Compound & Symmetry & Case & Method & Remark & Result \\
\hline
clean rutile TiO2(110) surface & - & reaction Ti* + CF3COOH(g) → Ti(CF3COO)* + H* (on O) at a top Ti atom (originally bonded to 5 O), 1.15 nm² cell & HSE06-D3(BJ)//r2SCAN+rVV10 & not checked against measurements; sensitive to the slab's thickness & ligand-uptake reaction energy -2.25 eV \\
CoCl2(10-14) facet & - & reaction Co(CO)2* + 2 Cl* → Co vacancy + CoCl2(CO)2(g) at a top Co atom (originally bonded to 5 Cl), 1.49 nm² cell & RPBE//r2SCAN+rVV10 & not checked against measurements; another spin state is close in energy & energy required for desorption of the etch product 0.16 eV \\
the gas-phase dissociation Ta(O)H(OiPr)2⁺ (rearranged) → TaH(OiPr)2⁺ + O & - & - & ωB97M-V//ωB97X-D3(BJ) & not checked against measurements & D(0 K) 7.03 eV \\
gaseous MoI2 & - & name: molybdenum diiodide & binary-encounter-Bethe (BEB) theory on Hartree-Fock orbitals with an ωB97M-V threshold & not checked against measurements; Hartree-Fock's electronic state may differ from DFT's & Maxwellian EII rate coefficient at kT_e = 2 eV 9e-16 m³/s; Maxwellian EII rate coefficient at kT_e = 3 eV 6.2e-15 m³/s; Maxwellian EII rate coefficient at kT_e = 5 eV 3.4e-14 m³/s; Maxwellian EII rate coefficient at kT_e = 10 eV 1.4e-13 m³/s \\
the reaction ZrCp2* → Zr(Cp)* + (Cp)* on Si-terminated ZrSi2(021) (axes c < a < b) & - & - & RPBE//rev-vdW-DF2 & this method puts whole depositions too far uphill & reaction energy at infinite separation of the adsorbed species -0.17 eV \\
non-crystalline SiBCN with 8 atom % H (represented by Si28B24N54C8H10) & - & one CO molecule, at one cell's bottleneck, in a ring of 4 Si, 4 B, 2 C and 6 N atoms, centred 1.84 Å from the nearest atom of the undisturbed glass, closest contact O to H 1.88 Å & r2SCAN+rVV10 & not checked against measurements; the glass is a bond-switching model; for the intact gas, which may also react with the glass & activation energy for permeation, from the gas phase to the top of the easiest path through the glass 0.89 eV; overall diffusion barrier along the optimal minimum-energy path (MEP) through the glass, referenced to the lowest-energy site 1.32 eV; zero-point energy correction to the permeation barrier 0.05 eV \\
Ag & Fm-3m & brittle cleavage parallel to the (110) crystallographic plane, cut between atomic planes 1.45 Å apart & r²SCAN & - & rigid decohesion energy at an opening of 1.4 Å 1.398 J/m²; rigid decohesion energy at an opening of 1.9 Å 1.738 J/m²; rigid decohesion energy at an opening of 2.6 Å 2.005 J/m²; rigid decohesion energy at an opening of 3.6 Å 2.153 J/m²; rigid separation energy in the large-separation limit 2.202 J/m² \\
amorphous Al2O3 with 7.2 OH per nm² & - & reaction [C6H5O]* + MoO2Cl2 → Cl* + [C6H5O]MoO2Cl at a full inhibitor layer of phenol (bound by phenol + OH* → C6H5O* + H2O; 3.6 per nm²), 1.11 nm² cell, gas at 10 Pa & transition-state theory on optB88-vdW//r2SCAN+rVV10 & not checked against measurements; from a constrained structure, not a true saddle; one patch of a glass that a learned potential made; the products lie above the transition state; the slab has a lower form; with estimated vibrations & log10 of the net rate per site in s⁻¹ at 250 °C, ignoring competing reactions -2.1; log10 of the net rate per site in s⁻¹ at 400 °C, ignoring competing reactions -1.8; log10 of the net rate per site in s⁻¹ at 550 °C, ignoring competing reactions -1.7 \\
amorphous HfO2 with 6.7 OH per nm² & - & reaction O-H* + Hf(NMe2)4 → O-Hf(NMe2)3* + HNMe2 (Hf(NMe2)4 = tetrakis(dimethylamido)hafnium) at a full inhibitor layer of trimethoxy(phenyl)silane (bound by SiPh(OMe)3 + H* → SiC8H11O2* + CH4O; 2.5 per nm²), less one molecule per cell,, 1.19 nm² cell, gas at 10 Pa & transition-state theory on optB88-vdW//r2SCAN+rVV10 & not checked against measurements; a higher saddle may lie on the way; a surface atom is drawn up, over an unknown barrier; an unconfirmed saddle; one patch of a glass that a learned potential made; the reference layer relaxed to a lower form; with estimated vibrations & log10 of the net rate per site in s⁻¹ at 150 °C, ignoring competing reactions -1.4; log10 of the net rate per site in s⁻¹ at 250 °C, ignoring competing reactions -2.1; log10 of the net rate per site in s⁻¹ at 350 °C, ignoring competing reactions -2.5 \\
reaction RhH(PF3)4(g) + SiH3CH3(g) → RhSi(s) + 4 PF3(g) + 3/2 H2(g) + CH4(g) & - & - & optB88-vdW//rev-vdW-DF2 & this method missed its lab check, putting depositions too far uphill & reaction energy without zero-point or thermal corrections -0.03 eV; free energy change of the reaction at 200 °C, 1 bar of each gas -3.26 eV; free energy change of the reaction at 300 °C, 1 bar of each gas -3.87 eV; free energy change of the reaction at 400 °C, 1 bar of each gas -4.48 eV \\
the reaction Al(N(CH3)2)Cl* → AlCl* + N(CH3)2* on Al-terminated Al3Ti(110) & - & - & r2SCAN+rVV10//rev-vdW-DF2 & this method puts whole depositions too far uphill & reaction energy at infinite separation of the adsorbed species 0.47 eV \\
low quartz (SiO2) & - & C substituting for O (C_O), charge -1, spin 1/2, about C1 symmetry, nucleus: Si with 3 O at 1.65 to 1.66 Å and 1 C at 1.74 Å, 1.74 Å from the atom with the most spin & PBEsol on HSE06 geometries & the isotropic part lacks core polarization & isotropic hyperfine interaction with the ²⁹Si nucleus 42.3 MHz; ²⁹Si dipolar hyperfine coupling T (A∥ = a_iso + 2T) -3.83 MHz \\
isolated neutral Ca–Au atom pair & - & lowest electronic state found, relative to the separate atoms & scalar-relativistic PBE0 & not checked against measurements & interaction potential at an internuclear distance of 0.7 Å 694.5 eV; interaction potential at an internuclear distance of 0.8 Å 409.7 eV; interaction potential at an internuclear distance of 0.9 Å 249.4 eV; interaction potential at an internuclear distance of 1 Å 156.4 eV; interaction potential at an internuclear distance of 1.1 Å 100.0 eV; interaction potential at an internuclear distance of 1.2 Å 64.51 eV \\
hcp Ru & - & substitutional Mo impurity (Mo_Ru) & PBEsol & this method missed its lab check & ΔEf at a hydrostatic volume change ΔV/V0 = -1.5% 61 meV; ΔEf at a hydrostatic volume change ΔV/V0 = +1.5% -59 meV; strain-induced change in formation energy, (001) biaxial strain of -2% 111 meV; strain-induced change in formation energy, (001) biaxial strain of +2% -100 meV; formation energy relative to the unstrained crystal at -1% strain under [100] uniaxial stress 19 meV; formation energy relative to the unstrained crystal at +1% strain under [100] uniaxial stress -19 meV \\
Mg-for-Al substitution at the (21-30) 180° domain wall of wurtzite-structure AlN & - & an IDB* with a kink every 2½ cells, whose step moves those kinks, at -2% biaxial strain across the polar axis, charge -1, one defect per 81 Å² of wall & r2SCAN+rVV10 & not checked against measurements; uncorrected for its images' field, which can attract the wall & barrier to the wall stepping through the defect in the more favorable direction 1.136 eV; energy barrier for the domain wall to step through the defect in the harder direction 1.146 eV; ΔE_barrier for the DW to pass the defect, overall, easier direction 1.428 eV; overall barrier to wall passage through the defect, higher-barrier direction 1.464 eV \\
a-InGaZnO (In:Ga:Zn = 1:2:1) & - & In atom (with a share of the trapped electrons; neighbours O at 2.10, 2.16 and 2.35 Å; nearest metal Zn at 2.76 Å; 2.58 Å from the defect) at interstitial H (charge -1; as a hydroxyl; nearest metals Ga at 2.4 Å, Zn at 2.5 Å, Zn at 2.5 Å, In at 2.6 Å and Ga at 2.8 Å) & r²SCAN & such values missed their lab check, which had only other elements; a learned potential made the glass; metals trap two of the electrons, and in HSE06 such forms are almost never as stable as charge +1 & ¹¹⁵In NMR quadrupolar coupling parameter C_Q 408 MHz; EFG tensor asymmetry 0.79 \\